Calculated properties

Calculations on an O atom (of a hydroxyl; neighbours Zn at 1.91 Å (which has 3 O), In at 2.11 Å (6 O), Zn at 2.40 Å (5 O); H at 0.998 Å; 1.0 Å from the defect) at interstitial H (charge -1; as a hydroxyl; nearest metals Zn at 2.2 Å, Zn at 2.4 Å, In at 2.8 Å, Ga at 2.9 Å and Zn at 3.1 Å) in InGaZnO$_{4}$ (amorphous) with HSE06 ΔSCF on r2SCAN geometries (remark: a learned potential made the glass; metals trap two of the electrons, and in HSE06 such forms are almost never as stable as charge +1; includes a lasting rearrangement of the glass; without the cell's charged background, about 0.2 eV higher per unit of positive charge) yield an E$_{B}$(O 1s) − ⟨E$_{B}$(O 1s, defect-free film)⟩ of 0.68 eV.